Simulation summary

crystal, symmetry, method, remark, computed band gap [eV]
CdHgTe2, P3m1, r2SCAN meta-GGA, doubtful, 0.18